With DFT-r2SCAN, we obtain for PtRu3 [Pm-3m] a density of electronic states g(E) within roughly 0.2 eV on either side of the Fermi level of 0.972 states/eV per atom and an average vF of 6.295 10⁵ m/s.